Simulation summary

1. Mo1 Ni8 (I4/mmm): EAM (force field) lowest zone-center optical phonon frequency (negative if imaginary) 157.2 cm⁻¹
2. Hg1 S2 Se1 Zn2 (R3m), As at the S position (AsS) (next to 4 Zn), substituted fraction x = 1/8: HSE06 (remark: doubtful) calculated max. energy gap near E_F 1.078 eV, total spin magnetic moment of the cell 0.000 Bohr magnetons, maximum local spin moment 0.000 Bohr magnetons
3. Bi1 Cl1 Se1 (Pnma): r²SCAN density 6.093 g/cc, average nearest-neighbor distance ⟨d_NN⟩ 2.810 Å, a-axis length 7.388 Å, b-axis length 4.042 Å, unit cell dimension c 11.81 Å, mean nearest-neighbour (NN) distance of chlorine for a coordination number of 2 2.930 Å
4. BaTiF6 (R-3m), (11-20) surface, 7.4 Å film: HSE06 CBM depth below vacuum 3.71 eV
5. Ca2 Ir1 La1 (Pnma), (010) face, d_slab = 9.6 Å: PBEsol vacuum work function 2.63 eV
6. Cd1 Hg3 Se5 Zn1 (Imm2), (010) face, d_slab = 8.5 Å: SG4 CBM depth below vacuum 4.45 eV
7. IrAg2Zn8 (Immm), Au substituting for Ag, 1 in 8: r²SCAN+SOC (remark: doubtful: it includes the strain energy of another functional's geometry) substitution energy -0.71 eV
8. Cu2 Ge1 Se3 (Cm), Mn at the Ge position (MnGe), substituted fraction x = 1/5: PBEsol+DMFT largest persistent d-electron local moment in the paramagnet 4.146 Bohr magnetons, max. d-shell μ_inst 4.229 Bohr magnetons
9. Al3 Hf2 Ir1 (P6₃/mmc): r²SCAN a-axis length 5.220 Å, unit cell dimension c 8.407 Å, density 10.55 g/cc, average nearest-neighbor distance ⟨d_NN⟩ 2.739 Å, minimum distance between any two atoms 2.588 Å
10. PbCdSn2Te4 (C2/m), (010) surface, 8.8 Å film: PET-OMat-S (machine-learned potential) surface energy σ 0.13 J/m^2
11. BaLa2Te4 (Cmcm), Bi substituting for Te (next to 2 Ba and 2 La), 1 in 16: r²SCAN substitution energy 2.54 eV
12. Au8ZnAl2 (P-1): HSE06 calculated band gap E_g 0.00 eV
13. MnCo2Al (Fm-3m), Ni substituting for Co, 25% Ni: PBEsol+DMFT largest persistent d-electron local moment in the paramagnet 3.286 Bohr magnetons, max. d-shell μ_inst 3.497 Bohr magnetons
14. N1 O2 Tl1 (P3₁21), (101̄0) face, d_slab = 6.4 Å: r²SCAN+rVV10 (remark: doubtful: it includes the strain energy of another functional's geometry) surface energy σ 0.24 J/m^2
15. Ba1 Sn2 Te3 (P3̄m1), (101̄0) face, d_slab = 15.9 Å: optB88-vdW ionization potential (IP) 4.64 eV
16. Cu2 La2 O5 (Pbam), In at the Cu position (InCu), substituted fraction x = 1/8: r²SCAN substitution energy -0.72 eV